GFN1-xTB (tight binding) predicts that C₅Si₄Sn [P3m1, no. 156] has a directional harmonic mean hole mass ⟨1/mh*⟩⁻¹ of 1.138 m_0, a modulus of rigidity (Hill average) of 121.5 GPa, a polycrystalline Young's modulus (Hill) of 302.8 GPa, an elastic tensor component C11 of 398.5 GPa and an elastic tensor component C12 of 123.9 GPa.
PBE predicts that Ca₂O₆TiZr [P4mm, no. 99] (remark: doubtful) has a directional harmonic mean hole mass ⟨1/mh*⟩⁻¹ of 1.527 m_0.
PBEsol predicts that AlN₃Sc₂ [R3, no. 146] has a directional harmonic mean hole mass ⟨1/mh*⟩⁻¹ of 0.450 m_0.
r2SCAN predicts that RbMgBi [P4/nmm] (remark: doubtful) has a directional harmonic mean hole mass ⟨1/mh*⟩⁻¹ of 0.447 m_0.
PBE predicts that GeO₆Pb₂ [C2, no. 5] (remark: doubtful) has a directional harmonic mean hole mass ⟨1/mh*⟩⁻¹ of 2.243 m_0.
LAK predicts that Cd₄O₈SiSn [F-43m, no. 216] (remark: doubtful) has a directional harmonic mean hole mass ⟨1/mh*⟩⁻¹ of 1.426 m_0.
GLLB-SC gives GeSeSnTe [Pmn2₁, no. 31] (+1.5% strain applied along the [100] axis) a directional harmonic mean hole mass ⟨1/mh*⟩⁻¹ of 0.195 m_0.
mBJ gives LuCuPI [P3m1] (remark: doubtful) a directional harmonic mean hole mass ⟨1/mh*⟩⁻¹ of 1.285 m_0.
PBEsol gives rutile hafnium(IV) oxide [P4₂/mnm, no. 136] a directional harmonic mean hole mass ⟨1/mh*⟩⁻¹ of 1.986 m_0.
PBE+D3(BJ) gives beta-GaSe [P63/mmc] (at 0.5 GPa) a directional harmonic mean hole mass ⟨1/mh*⟩⁻¹ of 0.207 m_0. Experiment gives GaSe (hexagonal, P63/mmc) at ambient pressure a hole mass of 0.8 m_e (in the basal plane).
r2SCAN predicts that BiCuOSe [P4/nmm, no. 129] (-3% biaxial strain in (110), no Poisson relaxation) has a directional harmonic mean hole mass ⟨1/mh*⟩⁻¹ of 0.431 m_0. Measurements on BiCuOSe (P4/nmm) find a hole mass of 0.8 m_e (polycrystal, 298 K, density-of-states, undoped, single parabolic band analysis with acoustic phonon scattering, Seebeck and carrier concentration).
PBE predicts that Al₃GaIn₂N₆ [P3m1, no. 156] (at 5 GPa) has a directional harmonic mean hole mass ⟨1/mh*⟩⁻¹ of 0.686 m_0.
SCAN predicts that MoNa₂O₆Sn [R-3, no. 148] has a directional harmonic mean hole mass ⟨1/mh*⟩⁻¹ of 3.084 m_0.
GFN1-xTB (tight binding) gives SSe₆TeW₄ [Cm, no. 8] (-2.25% biaxial strain in (100), no Poisson relaxation) a directional harmonic mean hole mass ⟨1/mh*⟩⁻¹ of 0.760 m_0, a total energy per atom referenced to zero strain of 12.48 meV atom⁻¹ and a mean in-plane stress σ∥ (positive = tensile) of -5.046 GPa.
PBE gives GeHfO₃ [Amm2, no. 38] a directional harmonic mean hole mass ⟨1/mh*⟩⁻¹ of 0.845 m_0.
PBE predicts that BaO₆SrTiZr [Pmmm, no. 47] (-0.8% strain applied along the [010] axis) (remark: doubtful) has a directional harmonic mean hole mass ⟨1/mh*⟩⁻¹ of 1.295 m_0.
LDA predicts that GeN₈Si₅ [Pm, no. 6] (sheared by +6.75% between the [010] and [001] axes) has a directional harmonic mean hole mass ⟨1/mh*⟩⁻¹ of 1.018 m_0.
PBEsol predicts that O₆Pb₂SnZr [P4/mmm, no. 123] (at 16 GPa) has a directional harmonic mean hole mass ⟨1/mh*⟩⁻¹ of 0.445 m_0.
LDA predicts that Pb2OF5 [C2/m] has a directional harmonic mean hole mass ⟨1/mh*⟩⁻¹ of 1.832 m_0.
rVV10 gives O₂PbZn [Pmma, no. 51] (remark: doubtful) a directional harmonic mean hole mass ⟨1/mh*⟩⁻¹ of 0.959 m_0.
PBEsol gives MgO₆Zn₅ [Cm, no. 8] a directional harmonic mean hole mass ⟨1/mh*⟩⁻¹ of 0.602 m_0.
PBE predicts that ZrGeO₄ (zirconium orthogermanate) [P-4m2, no. 115] (remark: doubtful) has a directional harmonic mean hole mass ⟨1/mh*⟩⁻¹ of 1.560 m_0.
PBE gives Ca₃O₄Pb [C2/m, no. 12] (remark: doubtful) a directional harmonic mean hole mass ⟨1/mh*⟩⁻¹ of 4.678 m_0.
GLLB-SC predicts that Al₄As₃P [Cm, no. 8] has a directional harmonic mean hole mass ⟨1/mh*⟩⁻¹ of 0.385 m_0.
TPSS gives Li₂O₆SbTa [R3, no. 146] a directional harmonic mean hole mass ⟨1/mh*⟩⁻¹ of 2.140 m_0.
PBE gives ZnSiN₂ (zinc silicon nitride) [R-3m, no. 166] (sheared by +3.6% between the [0001] and [11-20] axes) a directional harmonic mean hole mass ⟨1/mh*⟩⁻¹ of 0.664 m_0.
PBE+SOC gives O₆SnSr₂Zr [I4/m, no. 87] (remark: doubtful) a directional harmonic mean hole mass ⟨1/mh*⟩⁻¹ of 2.362 m_0.
RPBE predicts that BiGa₂LaO₆ [R32, no. 155] has a directional harmonic mean hole mass ⟨1/mh*⟩⁻¹ of 1.621 m_0.
PBEsol gives GaN₄ScY₂ [R-3m, no. 166] (-4.5% strain applied along the [1-100] axis) a directional harmonic mean hole mass ⟨1/mh*⟩⁻¹ of 0.474 m_0, a total energy per atom referenced to zero strain of 19.34 meV atom⁻¹ and a uniaxial tensile stress (negative in compression) of -12.03 GPa.
PBEsol gives a sheet of InBiSb4Se6Te3 a directional harmonic mean hole mass ⟨1/mh*⟩⁻¹ of 0.523 m_0.
r2SCAN gives Pb₂ZrTiO₆ (lead zirconate titanate 50/50) [Pmm2, no. 25] (remark: doubtful) a directional harmonic mean hole mass ⟨1/mh*⟩⁻¹ of 0.558 m_0.
PBE+D3 predicts that HgMgTe₄Zn₂ [P-4m2, no. 115] has a directional harmonic mean hole mass ⟨1/mh*⟩⁻¹ of 0.195 m_0.